With r2SCAN-D4//ωB97X-D3(BJ), we obtain for the gas-phase dissociation BH2(NEt2) → BH2 + NEt2 (remark: not checked against measurements) a bond dissociation energy at 0 K of 5.25 eV.
With B2GP-PLYP-D3(BJ)//ωB97X-D3(BJ), we obtain for the gas-phase dissociation Mo(OMe) → Mo + OCH3 (remark: not checked against measurements) a bond dissociation energy at 0 K of 3.14 eV.
Calculations on the gas-phase dissociation GaMe(iPr) → Ga(iPr) + CH3 with ωB97M-V//ωB97X-D3(BJ) (remark: not checked against measurements) yield a bond dissociation energy at 0 K of 1.43 eV.
Calculations on the gas-phase dissociation BCl2(OPh) → BCl(OPh) + Cl with PBE0-D3(BJ)//ωB97X-D3(BJ) (remark: not checked against measurements) yield a bond dissociation energy at 0 K of 5.06 eV.
With B2GP-PLYP-D3(BJ)//ωB97X-D3(BJ), we obtain for the gas-phase dissociation NEtMe → NEt + CH3 (parent molecule: ethylmethylaminyl radical) (remark: not checked against measurements) a bond dissociation energy at 0 K of 3.04 eV.
With PBE0-D3(BJ)//ωB97X-D3(BJ), we obtain for the vapor-phase elimination of atomic F from LaF$_{3}$ to give LaF$_{2}$ (remark: not checked against measurements) a bond dissociation energy at 0 K of 6.51 eV.
Calculations on the vapor-phase elimination of atomic F from CoFCl$_{2}$ to give CoCl$_{2}$ with ωB97M-V//ωB97X-D3(BJ) (remark: not checked against measurements) yield a bond dissociation energy at 0 K of 2.63 eV.
Calculations on the gas-phase dissociation HfF4(NHMe2) → HfF3(NHMe2) + F with ωB97M-V//ωB97X-D3(BJ) (remark: not checked against measurements) yield a bond dissociation energy at 0 K of 7.06 eV.
With CCSD(T)//ωB97X-D3(BJ), we obtain for the gas-phase dissociation ReO3Me → ReO2Me + O (remark: not checked against measurements) a bond dissociation energy at 0 K of 6.55 eV.
Calculations on the vapor-phase elimination of atomic Br from SiClBrI to give SiClI with ωB97M-V//ωB97X-D3(BJ) (remark: not checked against measurements) yield a bond dissociation energy at 0 K of 2.04 eV.
With B2GP-PLYP-D3(BJ)//ωB97X-D3(BJ), we obtain for the gas-phase dissociation ZrMeF3 → ZrMeF2 + F (remark: not checked against measurements) a bond dissociation energy at 0 K of 6.86 eV.
Calculations on the gas-phase dissociation SiMe3(OCH2CF3) → SiMe3 + OCH2CF3 with r2SCAN-D4//ωB97X-D3(BJ) (remark: not checked against measurements) yield a bond dissociation energy at 0 K of 4.82 eV.
With r2SCAN-D4//ωB97X-D3(BJ), we obtain for the gas-phase dissociation Y(EtCp)3 → Y(EtCp)2 + EtCp (remark: not checked against measurements) a bond dissociation energy at 0 K of 3.82 eV.
With ωB97M-V//ωB97X-D3(BJ), we obtain for the unimolecular gas-phase decomposition of Ag(CO) to Ag + CO (remark: not checked against measurements) a bond dissociation energy at 0 K of 0.03 eV.
With ωB97M-V//ωB97X-D3(BJ), we obtain for the gas-phase dissociation GeI3 → GeI2 + I (remark: not checked against measurements) a bond dissociation energy at 0 K of 0.95 eV.
With PBE0-D3(BJ)//ωB97X-D3(BJ), we obtain for the gas-phase dissociation CoH(chd) → Co(chd) + H (chd: 1,3-cyclohexadiene) (remark: not checked against measurements; a ground state's spin is unsure) a bond dissociation energy at 0 K of 3.01 eV.